Within PBE, silver subfluoride (Ag2F) (space group P-3m1) (+2% uniaxial strain along [1-100], other dimensions held) is found to have an electronic density of states near the Fermi level (within about 0.2 eV) of 0.123 states/eV per atom.
Within LAK, B2 RhAl (space group Pm-3m) is found to have an electronic density of states near the Fermi level (within about 0.2 eV) of 0.256 states/eV per atom and an average band velocity magnitude at E$_{F}$ of 5.819 10⁵ m/s.
Within LDA+SOC, vanadium diboride (space group P6/mmm) (with the lattice vectors of TaB$_{2}$) is found to have an electronic density of states near the Fermi level (within about 0.2 eV) of 0.596 states/eV per atom and an average band velocity magnitude at E$_{F}$ of 3.769 10⁵ m/s.
Within LDA, ScAg$_{2}$In (space group Fm$\bar{3}$m) is found to have an electronic density of states near the Fermi level (within about 0.2 eV) of 0.375 states/eV per atom and an average band velocity magnitude at E$_{F}$ of 6.308 10⁵ m/s.
LiZnGe (space group P6$_{3}$mc) was studied in LDA, where its electronic density of states near the Fermi level (within about 0.2 eV) equals 0.309 states/eV per atom.
Within PBE, WMoBSi (space group P3m1) is found to have an electronic density of states near the Fermi level (within about 0.2 eV) of 0.670 states/eV per atom and an average band velocity magnitude at E$_{F}$ of 3.606 10⁵ m/s.
Within PBEsol, Hf$_{2}$CO (space group R3m) (with the lattice vectors of Hf$_{2}$CN) is found to have an electronic density of states near the Fermi level (within about 0.2 eV) of 0.381 states/eV per atom, a direction-averaged Drude plasma frequency of 3.633 eV, a Drude ħω_p (ab-plane component) of 3.528 eV, an ω$_{p}$ ∥ c of 3.833 eV, an orientationally averaged ρλ figure of merit of 18.03 10⁻¹⁶ Ω m² and an ab-plane ρ × λ of 19.94 10⁻¹⁶ Ω m².
copper (space group Fm$\bar{3}$m) (at 8 gigapascals) was studied in r2SCAN, where its electronic density of states near the Fermi level (within about 0.2 eV) equals 0.278 states/eV per atom, its average band velocity magnitude at E$_{F}$ equals 11.55 10⁵ m/s, its direction-averaged Drude plasma frequency equals 9.452 eV and its orientationally averaged ρλ figure of merit equals 6.386 10⁻¹⁶ Ω m². In the lab, Cu (Fm-3m) at ambient pressure shows a plasma energy of 9.3 eV (bulk).
Within LDA, AgCuAl2 (space group R3m) is found to have an electronic density of states near the Fermi level (within about 0.2 eV) of 0.273 states/eV per atom and an average band velocity magnitude at E$_{F}$ of 9.038 10⁵ m/s.
Within rSCAN, AsAlNP (space group Pmm2) is found to have an electronic density of states near the Fermi level (within about 0.2 eV) of 0.193 states/eV per atom and an average band velocity magnitude at E$_{F}$ of 6.316 10⁵ m/s.
Within PBE, SrPt2 (space group Fd-3m) is found to have an electronic density of states near the Fermi level (within about 0.2 eV) of 0.673 states/eV per atom.
Within MS2, LaGa6 (space group Pm-3m) (remark: doubtful: the average over energy may be far from the value at the Fermi level itself, and can even change the other way) is found to have an electronic density of states near the Fermi level (within about 0.2 eV) of 0.622 states/eV per atom.